DFT results

| formula | symmetry | case | method | remark | result |
|---|---|---|---|---|---|
| trigonal Hf2P2S | No. 164 | - | GGA-PBE | doubtful | cell length a 3.947 Å |
| trigonal TiPtSe2Te2 | No. 156 | Te-site Bi (site 2 of 4), 25% Bi | rev-vdW-DF2 | - | mean density of states in a window of roughly ±0.4 eV centred on EF 0.460 states/eV per atom |
| monoclinic gallium aluminum nitride (Ga3Al2N5) | No. 8 | - | GGA-PBEsol | - | electron effective mass 0.22 m0 |
| monoclinic scandium indium nitride (Sc3InN4) | No. 11 | (010)-oriented surface, 4.9 Å film | SCAN | - | calculated lowest direct band-gap energy E_dir 0.702 eV |
| (0001) hexagonal diamond Sn surface | No. 194 | 15.4 Å film, hydrogen-capped | r²SCAN+D3(BJ) | - | mean density of states in a window of roughly ±0.2 eV centred on EF 0.021 states/eV per atom |
| trigonal In2Ga2SSe3 | No. 156 | neutral vacancy on the Ga sublattice (next to 1 Ga and 3 Se), 32-atom cell, from the pure elements | SevenNet-l3i5+D3(BJ) (machine-learned potential) | - | formation energy 2.5 eV |
| β-Si3N4 | - | N-site Se (site 2 of 2), 1 in 16 | GGA-PBEsol | - | unit cell dimension c 2.956 Å; average nearest-neighbor distance at the 3-coordinate dopant site 2.261 Å; relative change in volume per atom 5.114 % |
| tetragonal HfSnSiGeO8 | No. 82 | - | GGA-PBEsol | - | ΔH_mix relative to HfSnGe2O8 (I-4) and HfSnSi2O8 (I-4) 10.91 meV atom⁻¹ |
| (100) orthorhombic Ga2AlAs2Sb surface | No. 31 | 8.2 Å film | HSE06@PBE | - | IP 5.3 eV |
| BeSnAs2 | R3m | - | GGA-PBE | - | C44 33.12 GPa; ν_VRH 0.234; aggregate compressional wave velocity VP 4.670 km s⁻¹; S-wave velocity of the polycrystalline material 2.753 km s⁻¹; elastic-constant Debye temperature TD 319.8 K |
| vacancy-ordered double perovskite Cs2PbCl6 | Fm-3m | (111) surface, 12.5 Å film | PBE+D3(BJ) | doubtful: it includes the strain energy of another functional's geometry | surface energy γ 0.1 J/m² |
| trigonal tin silicide (SnSi3) | No. 156 | (11-20)-oriented surface, 6.0 Å film, hydrogen-capped | GGA-PBEsol | - | E_surf with the bulk solid and H2 molecules as reference states 0.152 J/m² |
| HfNbC2 | Pmmn | - | SevenNet-l3i5 (machine-learned potential) | - | atomic volume 12 Å³/atom |
| 2H-SnS2 | No. 164 | - | PBEsol+D3(BJ) | - | hole effective mass (harmonic mean over directions) 0.650 m0 |
| (111) L12 FePd3 surface | - | 9.0 Å film | EAM (force field) | - | surface energy γ 1.6 J/m² |
| (001) wolframite-type ScTaO4 surface | - | 10.3 Å film | GGA-PBE | - | conduction band minimum below the vacuum level 3.4 eV |
| RuIr2Si6 | P-3m1 | neutral Si vacancy (next to 1 Ir, 3 Ru and 6 Si), 36-atom cell, from the pure elements | r²SCAN | - | formation energy 0.9 eV |
| monoclinic Ni2Cu5 intermetallic | No. 12 | (100)-oriented surface, 12.4 Å film | r²SCAN+rVV10 | - | mean density of states in a window of roughly ±0.2 eV centred on EF 0.604 states/eV per atom |
| tetragonal Zr3GeO8 | No. 121 | Zr-site Nb (4-fold site), 1 in 6 | GGA-PBE | - | cell length a 5.039 Å; unit cell dimension c 10.57 Å; average nearest-neighbor distance at the 4-coordinate dopant site 1.985 Å; relative change in volume per atom -0.540 % |
| Li2AgP | P63/mmc | - | GGA-PBEsol | - | cell length a 4.278 Å; unit cell dimension c 7.615 Å |
| WB4 | Immm | neutral B vacancy, under +1.5% of biaxial strain in the (001) plane, 40-atom cell | GGA-PBEsol | - | mean density of states in a window of roughly ±0.4 eV centred on EF 0.185 states/eV per atom |
| cubic cobalt nickel hydride (Co3NiH4) | No. 221 | - | PET-OMat-S (machine-learned potential) | - | formation energy per atom 0.0 eV per atom |
| MoCo2B4 | - | (001) film, about 12 Å thick, with Mn for the outermost Co | LDA | - | mean density of states in a window of roughly ±0.2 eV centred on EF 0.469 states/eV per atom; near-EF spin polarization 8.68 %; maximum atom-resolved spin moment 0.609 μB |
| tetragonal lithium cobalt arsenide (LiCoAs) | No. 129 | - | GGA-PBEsol | doubtful | mean density of states in a window of roughly ±0.4 eV centred on EF 0.623 states/eV per atom |
| monoclinic magnesium mercury zinc sulfide (MgHgZn3S5) | No. 8 | neutral vacancy on the S sublattice (next to 4 Zn), 30-atom cell, from the pure elements | SevenNet-l3i5 (machine-learned potential) | - | formation energy 3.7 eV |
| trigonal GaAlNP | No. 156 | under +0.8% of biaxial strain in the (0001) plane | GGA-PBEsol | - | calculated HOMO-LUMO energy gap ΔEHL 0.000 eV |
| monoclinic HfPtSSe3 | No. 8 | freestanding sheet, 2 layers | HSEsol | doubtful | conduction band minimum below the vacuum level 4.8 eV |
| orthorhombic Li2Pd3Pt9Cd2 intermetallic | No. 42 | - | PET-OMat-S (machine-learned potential) | - | formation energy per atom -0.3 eV per atom |
| orthorhombic hafnium titanium carbide (Hf2TiC3) | No. 71 | (001)-oriented surface, 19.1 Å film | GGA-PBEsol | - | ⟨dNN⟩ 2.203 Å; distance between the top and bottom atomic planes of the slab 17.31 Å; minimum nearest-neighbour distance 2.133 Å |
| tetragonal tantalum ruthenium nitride (TaRuN) | No. 129 | neutral Ta on the Ru site, 24-atom cell | GGA-PBE | - | max. displacement of host atoms 0.135 Å |
| orthorhombic InGa2P2As | No. 44 | - | GGA-PBEsol | - | atomic volume 23 Å³/atom |
| orthorhombic tantalum niobium silicide (Ta2NbSi6) | No. 21 | - | GGA-PBE | - | mean density of states in a window of roughly ±0.2 eV centred on EF 0.371 states/eV per atom |